crystal, space group, system, method, remark, result, lab value
Au3BaBi3, P63/m, "neutral Bi vacancy defect (VBi), 28-atom cell, from the pure elements", DFT (PBEsol), -, formation enthalpy 1.17 eV, -
BaFeMnP2, -, "slab cut parallel to the (100) plane, about 8 Å thick, with V for the outermost Mn", DFT (r2SCAN), -, magnetic moment 0.81 Bohr magnetons per atom, -
stannous telluride (SnTe), Pnma, "Se incorporated on the Te sublattice (SeTe), 25% Se", r²SCANh, -, theoretical largest spacing between adjacent energy levels near the Fermi level 0.934 eV; theoretical E_LUMO − E_HOMO 0.934 eV, "undoped SnTe (NaCl type, Fm-3m): band gap 0.18 eV (300 K)"
MgPt4Zn2Ge, P4/mmm, -, DFT (r2SCAN), -, ΔHf -0.60 eV/atom, -
Cd2GeAs4, Pnma, "Cu substituting for Ge, 1 in 4", DFT (r2SCAN), doubtful, energy of substitution 1.58 eV, -
(110)-oriented Al4PtRh3 surface, P4/mmm, 10.4 Å film, DFT (r2SCAN), -, work function Φ 4.82 eV, -
Nb2Ta4V, P21/m, -, DFT (r2SCAN), -, D(E) averaged from about 0.4 eV below to about 0.4 eV above EF 1.321 states/eV per atom, -
CuO7P2Zn, C2, "neutral Cu antisite on the P site (CuP), 33-atom cell", AM05, -, theoretical largest spacing between adjacent energy levels near the Fermi level 3.280 eV; theoretical E_LUMO − E_HOMO 0.020 eV, -
(110)-oriented AlCoCuTa surface, F-43m, 10.5 Å film, DFT (r2SCAN), -, average nearest-neighbor distance 2.473 Å; distance between the top and bottom atomic planes of the slab 9.152 Å; shortest interatomic distance d_min 2.390 Å, -
(11-20)-oriented As2Ca2Ra surface, P-3m1, 7.3 Å film, HISS, -, theoretical min. direct gap 1.389 eV, -
(100)-oriented As2Cu2Sr surface, P4/nmm, 8.5 Å film, DFT (PBEsol), -, work function Φ 4.06 eV, -
(010)-oriented V9W surface, P21/m, 6.3 Å film, WC, -, D(E) averaged from about 0.2 eV below to about 0.2 eV above EF 1.524 states/eV per atom, -